| Crystal | Method | Remark | Activation barrier relative to the adsorbed reactant [eV] |
|---|---|---|---|
| reaction Mo(C6H6)* → Mo(cyclo[CCHCHCHCHCH])* + H* on Mo(110) | RPBE//rev-vdW-DF2 | - | 0.93 |
| elementary step CCHCHC(CH)CHC* + * → CCHCHCCHC* + CH* on Ru(0001) | rev-vdW-DF2 | this method missed its lab check | 0.61 |